We ran DFT (r2SCAN) on CaIrPd (space group Imma) and found that its formation energy from the elements is -0.58 eV atom⁻¹. When Ga<sub>3</sub>Zr<sub>6</sub>C<sub>2</sub>N (space group C2/m, no. 12) is calculated with DFT (r2SCAN), the formation energy from the elements is -0.98 eV atom⁻¹. When CrBa<sub>2</sub>O<sub>4</sub> (space group P2<sub>1</sub>/m, no. 11) is calculated with r2SCAN+U, the formation energy from the elements is -2.70 eV atom⁻¹. We ran DFT (r2SCAN) on Pt<sub>3</sub>Pd<sub>2</sub>Ni (space group C2/c, no. 15) and found that its formation energy from the elements is -0.05 eV atom⁻¹. When GdCsTeS (space group P-6m2, no. 187) is calculated with r2SCAN+rVV10, the formation energy from the elements is -1.86 eV atom⁻¹. We ran DFT (r2SCAN) on RhK<sub>2</sub>RbH<sub>6</sub> (space group Fm-3m, no. 225) and found that its formation energy from the elements is -0.39 eV atom⁻¹. We ran DFT (r2SCAN) on ScZr2Cu (space group I4/mmm) and found that its formation energy from the elements is -0.09 eV atom⁻¹. When InPt<sub>5</sub>Mg<sub>4</sub> (space group P4/mmm, no. 123) is calculated with DFT (r2SCAN), the formation energy from the elements is -0.82 eV atom⁻¹.